Within HSE, KLi5F6 [C2/m] is found to have a calculated band gap of 9.7 eV.